Task: estimate the HSE06 on r2SCAN geometries result for a Ga atom (bonded to 4 O; 3.61 Å from the defect) at interstitial H (charge +1; as a hydroxyl; nearest metals Ga at 2.4 Å, Zn at 2.6 Å, Ga at 2.6 Å, Zn at 3.1 Å and Ga at 3.1 Å) in a-Ga-Zn-O (cation ratio Ga:Zn = 5:1) (remark: such values missed their lab check; a learned potential made the glass; includes a lasting rearrangement of the glass).
Answer: ⁷¹Ga quadrupolar coupling constant C_Q 13.4 MHz

Task: estimate the PBEsol result for diffusion of the interstitial Al along the Σ5 (310)[001] symmetric tilt grain boundary in rock-salt TiN (remark: not checked against measurements).
Answer: diffusion barrier along [001] 3.53 eV, diffusion barrier along [1-30] 3.68 eV, lowest activation energy for migration along the boundary minus that in the bulk 1.64 eV and migration barrier in the easiest direction minus the bulk's, plus the segregation energy -5.06 eV

Q: What does optB86b-vdW on r2SCAN geometries give for the point defect In_Al in NbAl3 intermetallic in No. 139 (the lowest of the inequivalent sites, rich limits set by the pure elements or spontaneous vacancies, ignoring other compounds) (remark: not checked against measurements)?
A: The dissolution energy of In from bulk In (Nb-rich) is 0.40 eV and the dissolution energy of In from bulk In (Al-rich) is 0.96 eV.

Q: What does r2SCAN on r2SCAN+rVV10 geometries give for a surface O atom (bonded to Zr, and to Hf of the adsorbate; 0.6 Å above the adsorbate-free surface's top heavy atom) beside the adsorbed product of the step O-H* + O-Hf(NMe2)3* → (O)2Hf(NMe2)2* + HNMe2 (earlier: Hf(NMe2)4 binds at O-H and loses NMe2 as HNMe2) on hydroxylated monoclinic ZrO2(-111), with 4.5 bridging OH per nm² (coverage 0.75 per nm²) (remark: the product may have lower forms)?
A: The Bader atomic charge q(O) in the electronic ground state is -1.23 e and the atoms-in-molecules (AIM) charge on O with the core vacancy present and its charge counted is -0.74 e.

Task: estimate the ωB97M-V/C-PCM//B3LYP-D4 result for the aqueous oxidation of Si(OH)F2-CH3 (low-k organosilicate cluster model) at its Si-C bond by HO2⁻ (3 further explicit waters, etchant at 1 mol/L, multistep oxidation) (remark: this method missed its lab check).
Answer: Gibbs energy change ΔG for forming the prereaction complex from the separated reactants at 25 °C -27.4 kJ/mol, first transition-state free energy referenced to the reactants at infinite separation (silicon–oxygen bond formation, 25 °C) 19.7 kJ/mol, Gibbs free energy of the intermediate (adduct) relative to the separated reactants at 25 °C -17.6 kJ/mol and free energy of the product complex with respect to the isolated reactants at 25 °C -369.4 kJ/mol

Task: estimate the CCSD(T)//ωB97X-D3(BJ) result for the gas-phase protolysis Mo(OH)3F3 + H2O → Mo(OH)4F2 + HF (remark: the same calculation in ωB97M-V missed its lab check on activation energies; its basis overbinds saddles with such heavy atoms, so the barrier is probably too low).
Answer: ΔH‡(298 K) relative to separated reactants on the singlet surface 34.1 kJ/mol

Q: What does r²SCAN give for interstitial Ga near the interface of amorphous SiO2 on amorphous InGaZnO4 (model 2) (2.3 Å into the amorphous SiO2 from interface 2, bonded to 4 O at charge +3, bonded to 1 O at charge +1, Fermi level at the VBM of amorphous InGaZnO4, against α-Ga) (remark: one site in one model; not converged with the cell's size; its depth differs with its charge; not checked against measurements)?
A: The formation energy for a defect charge of +3 is -4.38 eV.

Q: What does r2SCAN + T-matrix and Boltzmann transport give for the point defect Ti_In in hexagonal InN (charge +1, no free-carrier scattering, 1e20 defects/cm³) (remark: this method missed its lab check on dopants that give free carriers; the defect's scattering is probably a little low)?
A: The ⟨τph-def⁻¹⟩ at 0.5 THz (IFC perturbation only) is 0.0031 ns⁻¹, the ⟨τph-def⁻¹⟩ at 1 THz (IFC perturbation only) is 0.067 ns⁻¹, the ⟨τph-def⁻¹⟩ at 1.5 THz (IFC perturbation only) is 0.50 ns⁻¹, the ⟨τph-def⁻¹⟩ at 2 THz (IFC perturbation only) is 2.2 ns⁻¹, the ⟨τph-def⁻¹⟩ at 3 THz (IFC perturbation only) is 23 ns⁻¹ and the ⟨τph-def⁻¹⟩ at 4 THz (IFC perturbation only) is 38 ns⁻¹.

Q: What does PBEsol give for Ni in No. 225 (in shear on (111) along [-1-12], other stresses relaxed) (remark: past the first instability in PBEsol)?
A: The separation of the neighboring nickel atoms pulled apart most when sheared to 17.5% strain is 2.606 Å, the separation of the neighboring nickel atoms pulled apart most when sheared to 21% strain is 2.651 Å, the separation of the neighboring nickel atoms pulled apart most when sheared to 24.5% strain is 2.698 Å, the separation of the neighboring nickel atoms pulled apart most when sheared to 28% strain is 2.748 Å and the separation of the neighboring nickel atoms pulled apart most when sheared to 31.5% strain is 2.800 Å.

Q: What does B3LYP-D4/C-PCM with 12 explicit outer waters give for the aqueous [Hg(CH2N5)2(H2O)3] complex (square pyramidal, singlet, ligand bound by 2 ring N; ligand, in any protonation state: 5-aminotetrazolate)?
A: The average distance from mercury to the nitrogen donor in the ligand's ring is 2.075 Å, the mean mercury–oxygen distance for inner-sphere water ligands is 2.720 Å, the total number of HBs donated to the outer solvating waters is 4 and the number of hydrogen bonds donated to the solute by outer-shell water molecules is 8.

Q: What does r²SCAN give for an O atom (bonded to 4 In at 2.14 to 2.31 Å) in a-In–Ga–Zn–O with cation ratio In:Ga:Zn = 10:1:1 (defect-free, quenched sample 5) (remark: such values missed their lab check; a learned potential made the glass)?
A: The ¹⁷O quadrupole coupling C_Q (eQV_zz/h) is 2.75 MHz and the quadrupolar asymmetry is 0.89.

Task: estimate the r2SCAN ΔSCF on HSE06 geometries result for a Si atom (bonded to 1 H at 1.46 Å and 3 O at 1.60 to 1.64 Å; bonded to the added H; 1.8 Å into the amorphous SiO2 from the interface) at interstitial H (charge -1; 3.1 Å into the amorphous SiO2 from the interface) in a stack of monoclinic HfO2(001)/amorphous SiO2 stack (remark: atoms' shifts narrowly missed their lab check; one small model of the interface; the frozen core made Si's shifts 12% too large in test molecules).
Answer: Si 2p binding energy shift relative to the average inside the defect-free amorphous SiO2 -1.28 eV